Simulation summary

[r²SCAN] B2K3O6Y in Pnnm: per-atom electron population of the occupied K(3p) states = 6.0, centroid of the occupied K 3p PDOS (E_VBM = 0) = -12.42 eV, per-atom electron population of the occupied Y(4d) states = 1.2, centroid of the occupied Y 4d PDOS (E_VBM = 0) = -3.24 eV, per-atom electron population of the occupied B(2p) states = 1.1, centroid of the occupied B 2p PDOS (E_VBM = 0) = -4.17 eV
[r²SCAN] GePtSc2 in P21/m: distance between the nearest platinum and germanium atoms = 2.70 Å, distance between the nearest scandium and platinum atoms = 2.76 Å
[r²SCAN] CaY3Pd4 in P4/mmm: volume per atom = 21.4 Å^3/atom
[r2SCAN+U] Rb2CeCrO4 in P-3m1: distance between the nearest chromium and oxygen atoms = 2.17 Å, distance between the nearest cerium and oxygen atoms = 2.36 Å, distance between the nearest rubidium and oxygen atoms = 2.83 Å
[GW (G0W0@r2SCAN)] In7AlP8 in F-43m: VBM quasiparticle weight Z = 0.77, QP weight at the CBM = 0.79, calculated fundamental gap including spin–orbit effects = 1.72 eV
[r2SCAN+rVV10] Ag5Se2Te2 in C2/m: heat of formation = 0.00 eV atom⁻¹
[r²SCAN] Ti5Co4Ag in P4/mmm: volume per atom = 14.1 Å^3/atom
[r²SCAN] PtAsP in P21/c: absorption cross section per particle volume (C_abs/V) for a small sphere immersed in water, 400 to 700 nm = 6.6 μm²/μm³, absorption cross section per particle volume (C_abs/V) for a small sphere immersed in water, 700 to 1350 nm = 0.74 μm²/μm³
[r²SCAN] Fe3NiZr2 in P63/mmc: plasma energy = 1.50 eV, RMS Fermi velocity = 1.56 ×10⁵ m/s, ρ·λ = 41.8 ×10⁻¹⁶ Ω m², smallest principal plasma frequency = 1.37 eV, ω_p,max = 1.74 eV, electrical resistivity times electron mean free path (ρ·λ) for transport along the best axis = 34.0 ×10⁻¹⁶ Ω m²
[r2SCAN+rVV10] AsBiMg2Rb2 in P4mm: average partial charge on rubidium by Bader partitioning = 0.72 e, average partial charge on magnesium by Bader partitioning = 1.54 e, average partial charge on bismuth by Bader partitioning = -2.21 e, average partial charge on arsenic by Bader partitioning = -2.30 e
[r2SCAN+U] Bi3Mn2O7 in Cm: average partial charge on bismuth by Bader partitioning = 1.87 e, average partial charge on manganese by Bader partitioning = 1.66 e, average partial charge on oxygen by Bader partitioning = -1.28 e
[r2SCAN+U] CaO4V2 in R3m: conduction-band density-of-states effective mass = 17 m₀, conduction-band effective DOS at 300 K = 1.8e+21 cm^-3, splitting between the lowest CB and the next like-spin CB = 0.00 eV, m_h* = 8.5 m₀, hole DOS effective mass = 7.2 m₀, valence-band effective DOS at 300 K = 4.8e+20 cm^-3
[r²SCAN] CaZn2 in P6/mmm: average interband ε₂ between 800 and 2500 nm = 21
[r2SCAN+rVV10] K4MnS4 in P42/nmc: calculated bandgap energy = 0.00 eV
[r²SCAN] B4CrSc in Pbam: K_0 = 218 GPa
[r2SCAN+rVV10] BaSe2Zn in Pnma: conduction-band density-of-states effective mass = 0.69 m₀, conduction-band effective DOS at 300 K = 1.4e+19 cm^-3, energy separation between the two lowest conduction bands = 0.10 eV, m_h* = 2.3 m₀, hole DOS effective mass = 4.7 m₀, valence-band effective DOS at 300 K = 2.5e+20 cm^-3